DFT results

HSE predicts that S substituting for N in Ti₅Ge₃N in P6₃/mcm (1-in-4 replacement) (remark: doubtful: it includes the strain energy of another functional's geometry) has a substitutional energy of 0.94 eV. r²SCAN predicts that C substituting for S (site 2 of 2) in Y₆SbP₂S₃ in P1̄ (1-in-9 replacement) has a substitutional energy of 3.67 eV. PET-MAD-S 1.6 (machine-learned potential) gives Cl substituting for Se in In₂GaTe₂Se in C2 (1-in-5 replacement) a substitutional energy of -0.32 eV. r²SCAN predicts that Mn substituting for Mo in TaWMo2N4 in P-3m1 (1 in 8) has a substitutional energy of 0.04 eV.